Q: What does GFN1-xTB (tight binding) give for alpha-Ti (+2.4% biaxial strain in the (0001) plane, other dimensions held)?
A: The E_strain is 26.97 meV per atom and the mean in-plane stress (negative in compression) is 7.669 GPa.

Q: What does rigid-ion Morse (force field) give for Sn3SiO8 (Cmmm) (+1% uniaxial strain along [001])?
A: The E_strain is 1.268 meV per atom and the uniaxial tensile stress (negative in compression) is 3.678 GPa.

Task: estimate the SevenNet-0+D3(BJ) (machine-learned potential) result for tetragonal HfO₂ (+1.5% biaxial strain in the (001) plane, other dimensions held).
Answer: E_strain 8.926 meV per atom and mean in-plane stress (negative in compression) 8.495 GPa

Q: What does PBEsol give for ordered Cd₀.₅Zn₀.₅O (Cm, monoclinic) (+2% biaxial strain in the (001) plane)?
A: The E_strain is 2.278 meV per atom and the mean in-plane stress (negative in compression) is 1.339 GPa.

Task: estimate the SevenNet-l3i5 (machine-learned potential) result for a 2D slab of NaSbSeTe (+2.4% uniaxial strain along a shortest lattice vector).
Answer: E_strain 1.792 meV per atom and σ2D (uniaxial, tensile positive) 1.022 N/m

Q: What does MACE-MPA-0 (machine-learned potential) give for 4H-SiC (P63mc) (+2% biaxial strain in the (11-20) plane, other dimensions held)?
A: The E_strain is 14.25 meV per atom and the mean in-plane stress (negative in compression) is 10.39 GPa.

Q: What does PET-MAD-S 1.6 (machine-learned potential) give for η2-AlCu (C2/m, monoclinic) (-2.4% biaxial strain in the (100) plane)?
A: The E_strain is 11.74 meV per atom and the mean in-plane stress (negative in compression) is -5.674 GPa.

Q: What does rigid-ion Morse (force field) give for BaSrTi₂O₆ (P4/mmm, tetragonal) (+2.4% biaxial strain in the (100) plane, other dimensions held)?
A: The E_strain is 15.03 meV per atom and the mean in-plane stress (negative in compression) is 7.544 GPa.